Simulation summary

| crystal | space group | system | functional | remark | result |
|---|---|---|---|---|---|
| Ba2SrAg6 | P-31m | neutral carbon interstitial defect, 27-atom cell | PBEsol | - | density of states within about 0.4 eV of the Fermi level 0.426 states/eV per atom |
| ScMo2Al4 | I4/mmm | - | PBEsol | - | density of states within about 0.4 eV of the Fermi level 0.495 states/eV per atom; shear modulus (Hill average) 90.98 GPa; Young's modulus (Hill average) 225.4 GPa; elastic constant C11 247.4 GPa; elastic constant C12 107.9 GPa; elastic constant C13 68.04 GPa |
| CuInTe2 | I-42d | Fe substituting for In, 1 in 8 | r²SCAN+rVV10 | - | net spin moment of the cell 5 μB; largest spin moment on one atom 3.595 μB |
| CuAuO2(10-10) surface | P6_3/mmc | 12.9 Å film | optPBE-vdW | doubtful: it includes the strain energy of another functional's geometry | surface energy 0.51 J/m² |